First-principles data

Boltzmann equation in r2SCAN+rVV10 predicts that Gd2Ni2Cl (#194) (temperature: 300) has a mean relative phonon linewidth at room temperature (BTE, r2SCAN) of 3.82 % and an off-diagonal share of the lattice thermal conductivity at room temperature from r2SCAN Boltzmann transport of 5.87 %.
Boltzmann equation in r2SCAN+rVV10 gives Pb2GeTeSe2 (#156) a mean relative phonon linewidth at room temperature (BTE, r2SCAN) of 10.39 %.
Boltzmann equation in r2SCAN predicts that Sn5Te6 (C2/m) (temperature: 300) has a mean relative phonon linewidth at room temperature (BTE, r2SCAN) of 3.90 %.
Boltzmann equation in r2SCAN gives LaCoN3 (#100) (temperature: 300) a mean relative phonon linewidth at room temperature (BTE, r2SCAN) of 4.25 % and an off-diagonal share of the lattice thermal conductivity at room temperature from r2SCAN Boltzmann transport of 17.87 %.
Boltzmann equation in r2SCAN+rVV10 predicts that Ag2SnSe2S (#36) has a mean relative phonon linewidth at room temperature (BTE, r2SCAN) of 12.60 %.
Boltzmann equation in r2SCAN+rVV10 gives Hg4SeS3 (#31) a mean relative phonon linewidth at room temperature (BTE, r2SCAN) of 16.38 %.
Boltzmann equation in r2SCAN gives Gd2Hf2O7 (Fd-3m) a mean relative phonon linewidth at room temperature (BTE, r2SCAN) of 11.05 %.
Boltzmann equation in r2SCAN predicts that AgScSe2 (#156) (temperature: 300) has a mean relative phonon linewidth at room temperature (BTE, r2SCAN) of 27.10 %.
Boltzmann equation in r2SCAN+rVV10 gives Tl2HgSnSe4 (#121) a mean relative phonon linewidth at room temperature (BTE, r2SCAN) of 11.66 %.
Boltzmann equation in r2SCAN predicts that CrGeO4 (#65) (temperature: 300) has a mean relative phonon linewidth at room temperature (BTE, r2SCAN) of 1.21 % and an off-diagonal share of the lattice thermal conductivity at room temperature from r2SCAN Boltzmann transport of 1.13 %.
Boltzmann equation in r2SCAN gives MnTaO4 (#13) (temperature: 300) a mean relative phonon linewidth at room temperature (BTE, r2SCAN) of 1.72 % and an off-diagonal share of the lattice thermal conductivity at room temperature from r2SCAN Boltzmann transport of 4.44 %.
Boltzmann equation in r2SCAN gives CaGeN (#12) (temperature: 300) a mean relative phonon linewidth at room temperature (BTE, r2SCAN) of 4.19 % and an off-diagonal share of the lattice thermal conductivity at room temperature from r2SCAN Boltzmann transport of 5.55 %.
Boltzmann equation in r2SCAN predicts that sodium chlorate (NaClO3) (#198) has a mean relative phonon linewidth at room temperature (BTE, r2SCAN) of 8.10 %.
Boltzmann equation in r2SCAN+rVV10 gives SbAsSe3 (#62) a mean relative phonon linewidth at room temperature (BTE, r2SCAN) of 10.35 %.